We ran LDA on calcium lanthanum ruthenium oxide (CaLa2RuO6) (No. 14) and found that its maximum local spin moment is 1.372 μB.
We ran LDA on the (100) surface of AgCuNiSn (Ama2) (8.7 Å film) and found that its average DOS within approximately ±0.2 eV of the Fermi level is 0.468 states/eV per atom.
We ran PBEsol+SOC on an antimony dopant on a tellurium site (Sb_Te) in 1T-platinum ditelluride (site fraction 1/18) and found that its average DOS within approximately ±0.4 eV of the Fermi level is 0.399 states/eV per atom.
When an iron dopant on an aluminum site (Fe_Al) (site 1 of 2) in D022 tantalum trialuminide (site fraction 1/27) is calculated with PBEsol+SOC, the average DOS within approximately ±0.4 eV of the Fermi level is 0.293 states/eV per atom, the M_tot per cell is 3.301 μB, the maximum local spin moment is 2.606 μB and the largest magnitude of the atomic orbital moment μ_L is 0.138 μB.
When the (100) surface of indium bismuth selenide (In3BiSe) (No. 11) (d_slab = 13.0 Å) is calculated with PBEsol, the mean NN distance is 2.889 Å, the distance between the top and bottom atomic planes of the slab is 12.99 Å and the minimum nearest-neighbour distance is 2.674 Å.
When the (010) surface of RbTlCdSe2 (C2/m) (8.8 Å film) is calculated with HISS, the theoretical E_g is 2.76 eV.
When ordered WTe0.75Se2.25 (No. 1) is calculated with HSE06 (remark: doubtful: it includes the strain energy of another functional's geometry), the E_mix (ref. WTe3 and WSe3, both Cmcm) is 7.600 meV per atom.
When a neutral zinc vacancy defect (Vac_Zn) in calcium zinc silicide (CaZn4Si3) (No. 123) (cell size N_atoms = 32) is calculated with PBEsol, the average DOS within approximately ±0.4 eV of the Fermi level is 0.234 states/eV per atom.
When V substituting for U in Cs2US4 (I4/mmm) (1 in 5) is calculated with PBEsol, the unit-cell parameter c is 16.97 Å, the mean dopant–neighbour distance over the 6 closest atoms is 2.449 Å and the relative change in volume per atom is -1.670 %.
We ran LDA on the (100) Al3As2Sb surface (No. 31) (d_slab = 12.4 Å) and found that its theoretical E_g is 0.92 eV.
We ran r2SCAN on the (100) surface of molybdenum manganese boride (MoMn2B4) (No. 71) (d_slab = 7.5 Å) and found that its vacuum work function is 4.87 eV.
When lithium tin sulfide (LiSnS2) (No. 166) is calculated with r2SCAN, the length of lattice vector a is 3.786 Å and the unit-cell parameter c is 18.80 Å.
We ran PBEsol+SOC on HoRu2Ge2 (I4/mmm) and found that its magnetic moment is 0.71 μB per atom.
We ran HISS on the (11-20) InZr4C2S surface (No. 187) (d_slab = 8.4 Å) and found that its vacuum work function is 3.03 eV.
We ran SOGGA on scandium telluride (Sc5Te3) (No. 193) and found that its average DOS within approximately ±0.4 eV of the Fermi level is 0.840 states/eV per atom.
We ran optB88-vdW on a neutral La vacancy in LaPtAs (P63/mmc) (24-atom cell, from the pure elements) (remark: doubtful: it includes the strain energy of another functional's geometry) and found that its energy of formation is 4.61 eV.